Calculated properties

rev-vdW-DF2 on r²SCAN+rVV10 geometries predicts that the reaction P-O + H2S → P-SH + H-O of one molecule with one P-O bond in Si32P4O74 supercell representing PSG with Si/P = 8 (one 1.59 Å site chosen for low transition-state and product energies, attacked P having 4 O nearest neighbours, leaving O having 1 P and 1 Si, at an angle of 136° to the bond) (remark: not checked against measurements; the glass is a bond-switching model) has an energy of the molecule beside the bond before it reacts (relative to the free gas and the empty glass) of -0.26 eV.
r2SCAN gives an O atom (neighbours Ga at 1.97 Å (which has 4 O), Zn at 1.97 Å (4 O), Ga at 1.98 Å (4 O), Zn at 2.13 Å (4 O); 2.61 Å from the defect) at an O vacancy holding two H (charge 0; as two H on metals; the missing O was bonded to 2 Ga and 1 Zn; nearest metals Ga at 1.8 Å, Zn at 2.0 Å, Zn at 3.0 Å, Zn at 3.1 Å and Ga at 3.2 Å) in amorphous GaZnO_x (Ga/Zn = 1/1) (remark: not checked against measurements; a learned potential made the glass; includes a lasting rearrangement of the glass; with the core hole its sign may differ) an initial-state O 1s binding-energy shift (relative to its element's mean in the defect-free film) of 0.68 eV and an initial-state O 1s binding-energy shift (relative to the same atom without the defect) of 1.02 eV.
r2SCAN gives an O atom (bonded to 3 In and 1 Ga; 2.84 Å from the defect) at an O vacancy holding two H (charge 0; as two H on metals; the missing O was bonded to 1 In and 2 Ga; nearest metals Ga at 2.0 Å, Ga at 2.1 Å, In at 2.4 Å, In at 2.9 Å and Ga at 3.6 Å) in amorphous In-Ga oxide (In:Ga = 2:1) (remark: not checked against measurements; a learned potential made the glass; with the core hole its sign may differ) an initial-state O 1s binding-energy shift (relative to its element's mean in the defect-free film) of 0.48 eV and an initial-state O 1s binding-energy shift (relative to the same atom without the defect) of 0.09 eV.
PBEsol on r²SCAN geometries predicts that Mo diffusing by the vacancy mechanism in orthorhombic Si2Zr (space group Cmcm) (substitutional on the Zr site, bound to V_Zr, lattice parameters c < a < b) (remark: not checked against measurements; an upper bound; activation energies built on it missed their lab check) has a migration barrier (along [100]) of 4.92 eV, a upper bound on the migration barrier (within the (010) plane) of 5.18 eV, a upper bound on the migration barrier (in all three dimensions) of 6.01 eV and a top of the highest hop in which the guest moves (above the lowest guest-vacancy pair) of 4.47 eV.
r²SCAN on HSE06 geometries gives substitutional Ti on the Hf site neighboring substitutional Zr on the Hf site in monoclinic HfO2 (charge +1, spin 1/2, about C1 symmetry, nucleus: Zr with 7 O at 2.03 to 2.24 Å, part of the defect, 2.24 Å from the atom with the most spin) a net spin on the atom (in its Voronoi cell) of -0.013 electrons.
one-shot HSE06 on r²SCAN+rVV10 orbitals and geometries predicts that a free-standing (100) film of 6 cation layers cut from polar orthorhombic (Pca21) HfO2 (polar axis c, 1×2 cell, bare, doped with 1 Al for Hf and 1 F for O per 51 Å² cell, dopants in the second cation layer) (remark: the same calculation in r2SCAN+rVV10 missed its lab check; includes a lasting rearrangement of the host; the doped film is only metastable with the dopants in the middle; includes a rearrangement of a face with the dopants in the middle) has a segregation energy from the film's middle (negative if favorable) of -0.486 eV per Al.
PBEsol on r²SCAN geometries gives one impact of a neutral 15 eV Ar atom on initially bare Cu(111), after adding 9.1 Cl per nm² (incident along the normal, aimed at a point 0.1 Å from the highest Cu atom, on a line that passes 1.83 Å from Cl 1.6 Å above the top and 1.97 Å from Cl 1.6 Å above the top, slab at 0 K, at the moment of the greatest force on the projectile) (remark: not checked against measurements; one trajectory, not a mean) a potential energy (relative to the slab at rest and the projectile far away) of 6.40 eV.
PBEsol on HSE06 geometries predicts that Sc on La's site in hexagonal La2O3 (space group P-3m1) (charge -1, spin 1/2, about Cs symmetry, nucleus: La with 7 O at 2.36 to 2.87 Å, 3.8 Å from the atom with the most spin, mean of 2 alike) (remark: hardly checked against measurements for such a metal; the cell is far too small for this state; the orbital term is left out, and may be large; the isotropic part lacks core polarization) has an isotropic ¹³⁹La hyperfine coupling a of -0.83 MHz and an axial ¹³⁹La hyperfine coupling b (A∥ = a + 2b) of 3.79 MHz.
RPBE//r²SCAN+rVV10 gives the reaction Zr-O-H* + ZrCl4 → Zr-O-ZrCl3* + HCl (next cycle's ligand exchange; following O-H* + ZrCl4 → O-ZrCl3* + HCl and then O-ZrCl3* + H2O → O-ZrCl2(OH)* + HCl and then O-ZrCl2(OH)* + H2O → O-ZrCl(OH)2* + HCl and then O-ZrCl(OH)2* + H2O → O-Zr(OH)3* + HCl; the grafted Zr is bonded to one O and one OH of the surface) on (101) surface of α-cristobalite SiO2 with 4.9 Q³ silanols per nm² (periodic cell with a 1.63 nm² cross section) (remark: r2SCAN+rVV10 missed its lab check on barriers; a lower path may exist) an activation barrier (from the adsorbed state) of 0.78 eV, a transition-state energy (relative to the separated reactants) of 0.49 eV, a reverse barrier (from the adsorbed products) of 0.08 eV and an overall barrier (largest rise from any state to a later one, desorption included) of 0.78 eV.
r2SCAN gives Ge substituting for Cu at the (112)[1-10] symmetric tilt grain boundary in θ-CuAl2 (substituting on the most compressed Cu site, one solute atom per 0.83 nm²) (remark: not checked against measurements) a segregation energy from a substitutional site in bulk CuAl2 (negative if bound) of 0.35 eV.
PBEsol gives an isolated Ag atom adsorbed at the B-type ledge of Mg(0001) (triangular microfacet geometry) (remark: the adatom is metastable, as it's lower once it enters or rearranges the surface) an energy at the step's foot relative to the terrace of -0.721 eV.
B2GP-PLYP-D3(BJ)//ωB97X-D3(BJ) gives the gas-phase dissociative electron attachment e⁻ + NbCl5(NMe3) → NbCl5⁻ + NMe3 (remark: not checked against measurements) a thermochemical threshold energy at 0 K of -2.01 eV.
DD-r²SCAN predicts that substitutional Mg on the Si site neighboring the C self-interstitial in 4H-CSi (Si k-site, spin moment 0 μB at q = +2, 1 μB at q = +1, not the ground-state structure at q = +2 but a metastable one) (remark: it has rearranged away from the named sites; the same atoms are lower as another defect) has a transition level above valence band (+2/+1) of 0.43 eV and a transition level below conduction band (+2/+1) of 3.08 eV.
r2SCAN predicts that Cd diffusing by the vacancy mechanism in cubic AlSc (space group Pm-3m) (at an Al lattice site with a paired Al vacancy, rich limits bounded by the pure elements or by spontaneously forming vacancies, no competing compounds included) (remark: this method missed its lab check; the whole cell distorts, so it may depend on the cell's size; an upper bound; diffusion in real samples may be far faster) has an activation energy of diffusion with equilibrium vacancies (Sc-rich) of 3.23 eV and an activation energy of diffusion with equilibrium vacancies (Al-rich) of 4.21 eV.
DD-RSH-CAM predicts that substitutional Pd on the As site in monoclinic As2Se3 (space group P2_1/c) (4e position, CN = 3 (Se), average neighbour distance 2.42 Å) (remark: less sure for a partly filled d or f shell) has a transition level above valence band (+1/0) of 0.52 eV, a transition level below conduction band (+1/0) of 1.64 eV, a transition level above valence band (0/-1) of 1.03 eV and a transition level below conduction band (0/-1) of 1.13 eV.
TASK gives complex of one oxygen vacancy and 2 hydrogen atoms near the a-ZrO2/a-SiO2 interface (1.2 angstroms inside the ZrO2 (amorphous) from interface 1) (remark: one site in one model; the passivant doesn't stay bonded at the defect; the defect moves or rebonds away from this site; a nearby site is lower; a lower state of another sort isn't counted; the same calculation in HSE06 missed its lab check) a transition level above valence band of amorphous ZrO2 (+4/+2) of 2.43 eV.
r²SCAN on r²SCAN+rVV10 geometries predicts that the adsorbed product of the step O-H* + BCl3 → O-BCl2* + HCl on hydroxyl-covered monoclinic ZrO2(-111) with a bridging OH density of 4.5 × 10¹⁴ cm⁻² (coverage = 0.75/nm2) (remark: the product may have lower forms) has a shift of the vacuum level by the adsorbate (relative to the adsorbate-free surface) of 0.67 eV.
LAK on r²SCAN geometries gives an O atom (bonded to 3 Ga and 1 Zn; to 3 Ga without the defect; 2.39 Å from the defect) at an O vacancy (charge +2; the missing O was bonded to 2 Ga and 2 Zn; nearest metals Ga at 2.1 Å, Zn at 2.2 Å, Zn at 2.5 Å, Ga at 2.6 Å and Ga at 3.4 Å) in amorphous multicomponent oxide with In, Ga and Zn cations in a mole ratio of 1:2:1 (remark: such values missed their lab check; a learned potential made the glass) a quadrupole coupling C_Q of ¹⁷O of -3.93 MHz.
optB88-vdW//rev-vdW-DF2 predicts that N2 on Ru(0001) with 3.1 Me-amd nm⁻² preadsorbed (1.59 nm² cell, Me-amd: N,N'-dimethylacetamidinate) (remark: the same calculation in rev-vdW-DF2 missed its lab check on clean surfaces; the clean surface's cell may differ in width) has a change in adsorption energy from the clean surface (positive if weaker) of -0.04 eV.
r2SCAN gives substitutional Ag on the Zn site neighboring the O vacancy in OZn (total magnetic moment 1 μB for q = 0 and 0 μB for q = -1) (remark: one charge is never the lowest (negative U); this method missed its lab check) a transition level above valence band (0/-1) of 0.75 eV and a transition level below conduction band (0/-1) of 0.51 eV.
PBEsol ΔSCF on r²SCAN geometries predicts that substitutional Cl on the Te site neighboring substitutional Na on the Cd site in CdTe (charge 0, atom: Na with 1 Cl at 2.69 Å and 3 Te at 3.03 to 3.04 Å, part of the defect) (remark: such values missed their lab check, which had only other elements) has a core-level Na 1s binding-energy shift (relative to Na on Cd's site at charge -1) of 1.02 eV.
HSE06 gives interstitial fluorine in amorphous indium gallium zinc oxide (In:Ga:Zn = 3:1:1) (mean over 5 sites with 3 In around the defect's anion, Fermi level at the conduction band minimum, against ½F2) (remark: a learned potential made the glass; not checked against measurements) a formation energy (charge -1) of -2.91 eV.
G0W0@ωB97X-D3(BJ)//ωB97X-D3(BJ) predicts that gaseous Co(CF3)(CO)4 (name: tetracarbonyl(trifluoromethyl)cobalt) (remark: not checked against measurements) has a binding energy of occupied level 1 (counted from the highest, with levels of like energy grouped) of 9.0 eV, a binding energy of occupied level 2 (counted from the highest, with levels of like energy grouped) of 10.4 eV, a binding energy of occupied level 3 (counted from the highest, with levels of like energy grouped) of 11.2 eV, a binding energy of occupied level 4 (counted from the highest, with levels of like energy grouped) of 14.5 eV, a binding energy of occupied level 5 (counted from the highest, with levels of like energy grouped) of 14.9 eV and a binding energy of occupied level 6 (counted from the highest, with levels of like energy grouped) of 15.6 eV.
r²SCAN-D4/SMD//B3LYP-D4 with no outer waters predicts that the aqueous conversion of [Ce(C7H4O3)(H2O)6]⁺ (square antiprismatic, doublet, ligand bound by 1 carboxyl O and 1 phenolic O) to [Ce(C7H4O3)(H2O)7]⁺ (capped square antiprismatic, doublet, ligand bound by 1 carboxyl O and 1 phenolic O) (balanced by liquid water; ligand, in any protonation state: salicylate) (remark: not checked against measurements; Ce's f orbital was held fixed, which can move it by several kJ/mol) has a standard Gibbs energy change at 25 °C of 4.8 kJ/mol.